DFT results

ionizing collision of an electron with a free AsHBr₂ molecule producing AsBr₂ + H⁺ + 2e by PBE0-D3(BJ)//ωB97X-D3(BJ) (remark: not checked against measurements) -> Eth (thermochemical, 0 K) 16.27 eV
gas-phase reaction e + Co(NH₂) → NH₂⁺ + Co + 2e by B2GP-PLYP-D3(BJ)//ωB97X-D3(BJ) (remark: not checked against measurements) -> Eth (thermochemical, 0 K) 13.38 eV
electron-impact ion-pair formation from gas-phase AlClBr₂ giving AlBr₂⁺ and Cl⁻ by r2SCAN-D4//ωB97X-D3(BJ) (remark: not checked against measurements) -> Eth (thermochemical, 0 K) 8.90 eV
gas-phase dissociative electron attachment e⁻ + AlMe2(OH) → AlMe2⁻ + OH by r2SCAN-D4//ωB97X-D3(BJ) (remark: not checked against measurements) -> Eth (thermochemical, 0 K) 4.70 eV